DFT results

Formula  System  Functional  Remark  Result
a free-standing (001) film of 6 cation layers cut from polar orthorhombic (Pca21) HfO2  polar axis c, at +1.5% biaxial strain, with 1 × (OH⁻ added on the positive face and H⁺ added on the negative face) per 27 Å² cell  r2SCAN on r2SCAN+rVV10 geometries  not checked against measurements; rough, as the bare film leaves this phase  energy of reaction of the pristine film with H2O, per charge pair formed on its faces (negative if exothermic) -0.832 eV
gas-phase dissociative electron attachment e⁻ + Hhfac → CF3CCHC(O)CF3⁻ + OH  parent molecule: hexafluoroacetylacetone (enol)  r2SCAN-D4//ωB97X-D3(BJ)  not checked against measurements  thermochemical threshold E_th(0 K) 2.21 eV